- orthorhombic Y3O4Br (#63), Br_{O}, growth environment most conducive to this defect, lattice site 4c (0, 0.57, 0.25): r2SCAN with HSE06 band edges (remark: further charges may be stable) formation energy with Fermi level in mid gap -0.05 eV
- tetragonal Al2CS (#122), (110) facet, outermost layer Al, subsurface CS: r²SCAN surface energy 1.63 J/m2
- monoclinic Mg2V4O9 (#15), (10-1) facet, outermost layer a half layer of O, subsurface a half layer of O and O: r²SCAN outer atoms move out from slab middle (O) -1.37 Å
- cubic europium hexaboride (#221), (110) facet, outermost layer EuB2, subsurface 2 B: r²SCAN work function 3.01 eV; vs experiment: EuB6 (Pm-3m): work function = 4.9 eV (probably apparent work function, thermionic emission)